With HSE, we obtain for In vacancy in Sr2InTaO6 [C2/m] (remark: further charges may be stable) a transition level above valence band (+3/+1) of 1.22 eV, a transition level below conduction band (+3/+1) of 4.50 eV, a transition level above valence band (+1/-3) of 1.56 eV and a transition level below conduction band (+1/-3) of 4.16 eV. With r²SCAN, we obtain for the O$_\text{i}$-O$_\text{i}$ complex in alpha-aluminum oxide a metastable transition level above valence band (0/-1) of 3.61 eV, a metastable transition level above valence band (-1/-2) of 2.84 eV and a metastable transition level above valence band (-2/-3) of 4.12 eV. Calculations on Li$_\text{Hg}$ in CdHgS$_{2}$ [Pmn2$_{1}$] with DD-RSH-CAM yield a transition level above valence band (+1/-1) of 0.59 eV and a transition level below conduction band (+1/-1) of 1.01 eV. Calculations on a random substitutional alloy of Sn$_{0.881}$Ge$_{0.119}$O$_{2}$ [P4$_{2}$/mnm] with r²SCAN yield a mixing energy of 17.2 meV/atom, an interaction parameter of 0.491 eV per shared site, a density of 6.85 g/cm³ and a volume above Vegard's law of 0.1 %.